Calculated properties

Compound & Symmetry & Case & experiment & Method & Remark & Result \\
\hline
ZnTe & P6422 & - & ZnTe (F-43m): bulk modulus 52 GPa & optB88-vdW & - & bulk modulus 47 GPa \\
Te2V2O9 & Fdd2 & +2% biaxial strain in the (001) plane & - & DFT (PBE) & - & energy relative to the unstrained cell 1.175 meV/atom; mean in-plane stress, positive in tension 0.900 GPa \\
AsB3O6 & C2 & +1% uniaxial strain along [001] & - & HSE06@PBE & - & calculated smallest direct gap 6.440 eV \\
MnCl2 & - & sheet, on the lattice of MgCl2 & - & DFT (PBE) & - & ionization potential 6.32 eV \\
LuZrNO2 & Pmma & - & - & DFT (PBE) & doubtful: it includes the strain energy of another functional's geometry & formation energy -2.50 eV/atom \\
Hf2Zr3O10 & I4/mmm & -1% biaxial strain in the (001) plane & - & DFT (PBEsol) & - & strain normal to the (001) plane 0.397 % \\
CuCdS2 & P-4m2 & - & - & PET-OMat-S (machine-learned potential) & - & shear modulus (Hill average) 13.97 GPa; Young's modulus (Hill average) 39.09 GPa; elastic constant C11 94.05 GPa; elastic constant C12 41.25 GPa; elastic constant C13 60.18 GPa; elastic constant C33 70.06 GPa \\
Co2Si & P6_3/mmc & - & Co2Si (Pnma): formation enthalpy -27.6 kcal/mol (298 K, listed as formation energy) & DFT (PBEsol) & - & formation energy -0.44 eV/atom \\
LaYTi2Se6 & Fm-3m & - & - & SevenNet-0 (machine-learned potential) & - & shear modulus (Hill average) 19.82 GPa; Young's modulus (Hill average) 52.25 GPa; elastic constant C11 106.3 GPa; elastic constant C12 18.56 GPa; elastic constant C44 10.88 GPa \\
GeSiN2O & Cm & +1.5% biaxial strain in the (001) plane & - & DFT-LDA & - & volume 12.9 Å³/atom \\
LaBiFe2O6 & R3 & -3% biaxial strain in the (11-20) plane & - & DFT (PBE) & - & lattice constant c 13.38 Å; density 7.615 g/cm³; mean distance to the nearest neighbour 2.033 Å; shortest distance from O to its first shell of neighbours 1.923 Å; longest distance from O to its first shell of neighbours 2.122 Å; strain normal to the (11-20) plane 2.488 % \\
NbSe2Br2 & C2/m & +1.2% biaxial strain in the (001) plane & - & DFT-LDA & doubtful & hole mass (harmonic mean over directions) 1.538 m_e \\
SnCSi & Cm & - & - & DFT (PBE) & without LO-TO splitting & highest zone-center phonon 884 cm-1 \\
Li2Cu2NCl & Immm & +1.5% biaxial strain in the (010) plane, other dimensions held & - & r2SCAN meta-GGA & doubtful & hole mass (harmonic mean over directions) 1.531 m_e \\
MnFeCo2Ni4 & Pmm2 & - & - & MEAM (force field) & - & bulk modulus 193 GPa \\
Sn5MgO6 & P4mm & -0.8% biaxial strain in the (001) plane & - & r²SCAN+D3(BJ) & - & volume 17.1 Å³/atom \\